Simulation summary

ScZrTaO₆ (#102) | r2SCAN meta-GGA | number of electrons in occupied 3d states per Sc atom 1.1 | barycentre of the filled part of the Sc 3d band referenced to the valence band edge Ev -2.96 eV | number of electrons in occupied 4d states per Zr atom 1.7 | barycentre of the filled part of the Zr 4d band referenced to the valence band edge Ev -3.44 eV | number of electrons in occupied 5d states per Ta atom 2.3 | barycentre of the filled part of the Ta 5d band referenced to the valence band edge Ev -3.93 eV
Zr4CoPdAs2 (Pm) | r2SCAN meta-GGA | number of electrons in occupied 4d states per Zr atom 3.1 | DOS-weighted average of E − EF over occupied Zr 4d states -2.14 eV | number of electrons in occupied 3d states per Co atom 7.8 | DOS-weighted average of E − EF over occupied Co 3d states -2.10 eV | number of electrons in occupied 4d states per Pd atom 9.1 | DOS-weighted average of E − EF over occupied Pd 4d states -4.03 eV
MgSn₂Bi (#11) | r2SCAN+rVV10 | number of electrons in occupied 5s states per Sn atom 1.6 | DOS-weighted average of E − EF over occupied Sn 5s states -6.93 eV | number of electrons in occupied 5p states per Sn atom 2.5 | number of electrons in occupied 6s states per Bi atom 1.9 | DOS-weighted average of E − EF over occupied Bi 6s states -11.04 eV | number of electrons in occupied 6p states per Bi atom 4.0
C₁₅H₁₃NO₅ (#1) | r2SCAN+rVV10 | number of electrons in occupied 2p states per C atom 2.7 | barycentre of the filled part of the C 2p band referenced to the valence band edge Ev -4.53 eV | number of electrons in occupied 1s states per H atom 0.7 | barycentre of the filled part of the H 1s band referenced to the valence band edge Ev -5.21 eV | number of electrons in occupied 2p states per O atom 4.5 | barycentre of the filled part of the O 2p band referenced to the valence band edge Ev -3.74 eV
Pd₇AgTe₂ (#139) | r2SCAN meta-GGA | number of electrons in occupied 5p states per Te atom 4.0 | DOS-weighted average of E − EF over occupied Te 5p states -4.93 eV
MnNbRhSe₄ (#8) | r2SCAN meta-GGA | number of electrons in occupied 4p states per Se atom 4.5 | DOS-weighted average of E − EF over occupied Se 4p states -3.75 eV
C₁₅H₁₃F (#9) | r2SCAN+rVV10 | number of electrons in occupied 2p states per C atom 2.9 | barycentre of the filled part of the C 2p band referenced to the valence band edge Ev -4.64 eV | number of electrons in occupied 1s states per H atom 0.7 | barycentre of the filled part of the H 1s band referenced to the valence band edge Ev -5.57 eV | number of electrons in occupied 2p states per F atom 5.3 | barycentre of the filled part of the F 2p band referenced to the valence band edge Ev -5.90 eV
ZnMnIn4S8 (Cm) | r2SCAN+rVV10 | number of electrons in occupied 5p states per In atom 1.5 | number of electrons in occupied 3p states per S atom 4.8 | barycentre of the filled part of the S 3p band referenced to the valence band edge Ev -3.02 eV
SrNi₂F₈ (#5) | r2SCAN+U | number of electrons in occupied 3d states per Ni atom 7.9 | barycentre of the filled part of the Ni 3d band referenced to the valence band edge Ev -3.22 eV | number of electrons in occupied 2p states per F atom 5.6 | barycentre of the filled part of the F 2p band referenced to the valence band edge Ev -2.71 eV
CoNi5Pt2 (I4/mmm) | r2SCAN meta-GGA | number of electrons in occupied 3d states per Co atom 7.6 | DOS-weighted average of E − EF over occupied Co 3d states -3.25 eV | number of electrons in occupied 3d states per Ni atom 8.8 | DOS-weighted average of E − EF over occupied Ni 3d states -2.17 eV | number of electrons in occupied 5d states per Pt atom 9.0 | DOS-weighted average of E − EF over occupied Pt 5d states -3.74 eV
Y₃CoGe₂ (#62) | r2SCAN meta-GGA | number of electrons in occupied 4p states per Ge atom 3.3 | DOS-weighted average of E − EF over occupied Ge 4p states -2.35 eV
ScAuSn (P63mc) | r2SCAN meta-GGA | number of electrons in occupied 3d states per Sc atom 1.9 | DOS-weighted average of E − EF over occupied Sc 3d states -2.57 eV | number of electrons in occupied 5d states per Au atom 9.6 | DOS-weighted average of E − EF over occupied Au 5d states -5.90 eV | number of electrons in occupied 5s states per Sn atom 1.5 | DOS-weighted average of E − EF over occupied Sn 5s states -8.47 eV
MgPt(BO₃)₂ (#148) | r2SCAN meta-GGA | number of electrons in occupied 5d states per Pt atom 7.7 | barycentre of the filled part of the Pt 5d band referenced to the valence band edge Ev -3.45 eV | number of electrons in occupied 2p states per B atom 1.0 | barycentre of the filled part of the B 2p band referenced to the valence band edge Ev -5.49 eV | number of electrons in occupied 2p states per O atom 5.0 | barycentre of the filled part of the O 2p band referenced to the valence band edge Ev -3.95 eV
cubic perovskite CsCaBr₃ | r2SCAN+rVV10 | number of electrons in occupied 5p states per Cs atom 6.0 | barycentre of the filled part of the Cs 5p band referenced to the valence band edge Ev -6.59 eV | number of electrons in occupied 4p states per Br atom 5.8 | barycentre of the filled part of the Br 4p band referenced to the valence band edge Ev -1.08 eV
La₃Ir₄Ge₄ (#71) | r2SCAN meta-GGA | number of electrons in occupied 5d states per La atom 2.0 | DOS-weighted average of E − EF over occupied La 5d states -2.81 eV | number of electrons in occupied 4f states per La atom 0.2 | DOS-weighted average of E − EF over occupied La 4f states -1.88 eV | number of electrons in occupied 5d states per Ir atom 8.1 | DOS-weighted average of E − EF over occupied Ir 5d states -2.81 eV
Sc4SnC2S (P-6m2) | r2SCAN meta-GGA | number of electrons in occupied 3d states per Sc atom 1.7 | DOS-weighted average of E − EF over occupied Sc 3d states -2.67 eV | number of electrons in occupied 5s states per Sn atom 1.6 | DOS-weighted average of E − EF over occupied Sn 5s states -7.03 eV | number of electrons in occupied 5p states per Sn atom 2.9 | DOS-weighted average of E − EF over occupied Sn 5p states -2.26 eV
Sc₅GeSb₂ (#62) | r2SCAN meta-GGA | number of electrons in occupied 3d states per Sc atom 1.9 | DOS-weighted average of E − EF over occupied Sc 3d states -1.70 eV | number of electrons in occupied 4s states per Ge atom 1.4 | DOS-weighted average of E − EF over occupied Ge 4s states -8.73 eV | number of electrons in occupied 4p states per Ge atom 3.5 | DOS-weighted average of E − EF over occupied Ge 4p states -2.37 eV
Ce₅Sn₃ (#140) | r2SCAN meta-GGA | number of electrons in occupied 5d states per Ce atom 2.1 | DOS-weighted average of E − EF over occupied Ce 5d states -1.54 eV | number of electrons in occupied 4f states per Ce atom 1.1 | DOS-weighted average of E − EF over occupied Ce 4f states -0.45 eV | number of electrons in occupied 5s states per Sn atom 1.3 | DOS-weighted average of E − EF over occupied Sn 5s states -7.07 eV
Fe₆NiPt₁₂ (#148) | r2SCAN meta-GGA | number of electrons in occupied 3d states per Fe atom 6.5 | DOS-weighted average of E − EF over occupied Fe 3d states -3.70 eV | number of electrons in occupied 3d states per Ni atom 8.7 | DOS-weighted average of E − EF over occupied Ni 3d states -1.92 eV | number of electrons in occupied 5d states per Pt atom 9.0 | DOS-weighted average of E − EF over occupied Pt 5d states -3.68 eV
Ni₃V(PO₄)₄ (#6) | r2SCAN+U | number of electrons in occupied 2p states per O atom 5.0 | DOS-weighted average of E − EF over occupied O 2p states -3.85 eV
La₄Pt₉Al₂₄ (#2) | r2SCAN meta-GGA | number of electrons in occupied 5d states per La atom 2.6 | DOS-weighted average of E − EF over occupied La 5d states -2.53 eV | number of electrons in occupied 4f states per La atom 0.2 | DOS-weighted average of E − EF over occupied La 4f states -2.02 eV | number of electrons in occupied 5d states per Pt atom 9.0 | DOS-weighted average of E − EF over occupied Pt 5d states -4.39 eV
Zr₆PdZn (#139) | r2SCAN meta-GGA | number of electrons in occupied 4d states per Zr atom 3.1 | DOS-weighted average of E − EF over occupied Zr 4d states -1.52 eV | number of electrons in occupied 4d states per Pd atom 9.3 | DOS-weighted average of E − EF over occupied Pd 4d states -3.66 eV | number of electrons in occupied 3d states per Zn atom 9.9 | DOS-weighted average of E − EF over occupied Zn 3d states -7.42 eV
Nb₃Ni₃C (#227) | r2SCAN meta-GGA | number of electrons in occupied 4d states per Nb atom 4.2 | DOS-weighted average of E − EF over occupied Nb 4d states -2.97 eV | number of electrons in occupied 3d states per Ni atom 8.8 | DOS-weighted average of E − EF over occupied Ni 3d states -2.24 eV | number of electrons in occupied 2p states per C atom 3.2 | DOS-weighted average of E − EF over occupied C 2p states -4.54 eV
Rb₂HgUCl₆ (#11) | r2SCAN+rVV10 | number of electrons in occupied 4p states per Rb atom 6.0 | barycentre of the filled part of the Rb 4p band referenced to the valence band edge Ev -10.79 eV | number of electrons in occupied 5d states per Hg atom 10 | barycentre of the filled part of the Hg 5d band referenced to the valence band edge Ev -5.01 eV | number of electrons in occupied 6d states per U atom 2.2 | number of electrons in occupied 5f states per U atom 2.8
Cu₃AsS₄ (#215) | r2SCAN meta-GGA | number of electrons in occupied 3d states per Cu atom 9.7 | DOS-weighted average of E − EF over occupied Cu 3d states -2.39 eV | number of electrons in occupied 4s states per As atom 1.6 | DOS-weighted average of E − EF over occupied As 4s states -12.70 eV | number of electrons in occupied 4p states per As atom 2.7 | number of electrons in occupied 3p states per S atom 4.7
C₂₈H₂₆FeN₄O₁₈ (#2) | r2SCAN+rVV10 | number of electrons in occupied 2p states per C atom 2.2 | DOS-weighted average of E − EF over occupied C 2p states -6.83 eV | number of electrons in occupied 2p states per O atom 4.6 | DOS-weighted average of E − EF over occupied O 2p states -5.47 eV
Y₂Ni₅B₄ (#12) | r2SCAN meta-GGA | number of electrons in occupied 4d states per Y atom 2.1 | DOS-weighted average of E − EF over occupied Y 4d states -2.88 eV | number of electrons in occupied 3d states per Ni atom 8.8 | DOS-weighted average of E − EF over occupied Ni 3d states -2.36 eV | number of electrons in occupied 2p states per B atom 2.8 | DOS-weighted average of E − EF over occupied B 2p states -4.50 eV
Ba₂MgAu₆Al (#166) | r2SCAN meta-GGA | number of electrons in occupied 5p states per Ba atom 6.0 | DOS-weighted average of E − EF over occupied Ba 5p states -14.23 eV | number of electrons in occupied 5d states per Au atom 9.8 | DOS-weighted average of E − EF over occupied Au 5d states -4.67 eV | number of electrons in occupied 3p states per Al atom 2.8 | DOS-weighted average of E − EF over occupied Al 3p states -3.50 eV
Li2ScHfPd2In2 (P-4m2) | r2SCAN meta-GGA | number of electrons in occupied 5s states per In atom 1.2 | DOS-weighted average of E − EF over occupied In 5s states -5.91 eV | number of electrons in occupied 5p states per In atom 2.8 | DOS-weighted average of E − EF over occupied In 5p states -2.07 eV
Mg₄HfPd₁₅ (#123) | r2SCAN meta-GGA | number of electrons in occupied 5d states per Hf atom 2.7 | DOS-weighted average of E − EF over occupied Hf 5d states -3.16 eV | number of electrons in occupied 4d states per Pd atom 9.4 | DOS-weighted average of E − EF over occupied Pd 4d states -2.63 eV
La₂CoCuAu (#63) | r2SCAN meta-GGA | number of electrons in occupied 3d states per Cu atom 9.7 | DOS-weighted average of E − EF over occupied Cu 3d states -3.10 eV | number of electrons in occupied 5d states per Au atom 9.6 | DOS-weighted average of E − EF over occupied Au 5d states -5.09 eV
Ra₃Gd₂MoO₉ (#164) | r2SCAN meta-GGA | number of electrons in occupied 2p states per O atom 5.0 | barycentre of the filled part of the O 2p band referenced to the valence band edge Ev -1.99 eV